Calculated properties

Within LAK on r2SCAN geometries, an O atom (neighbours In at 2.07 Å (which has 4 O), In at 2.13 Å (5 O), In at 2.13 Å (5 O); 2.58 Å from the defect) at an O vacancy with one H 3.2 Å away (charge 0; as H on metal; the missing O was bonded to 3 In and 1 Ga; the metals nearest to the vacant site are In at 1.9 Å, Zn at 2.1 Å, In at 2.3 Å, Ga at 3.0 Å and Ga at 3.5 Å) in low-density non-crystalline InGaZnO4 (mass density 5.53 g/cm³) (remark: not checked against measurements; a learned potential made the glass; this form is never the stable one in HSE06) is found to have an isotropic ¹⁷O hyperfine coupling of -94.0 MHz, a principal ¹⁷O hyperfine value (smallest in size) of -84.0 MHz, a principal ¹⁷O hyperfine value (middle in size) of -84.0 MHz and a principal ¹⁷O hyperfine value (largest in size) of -114 MHz.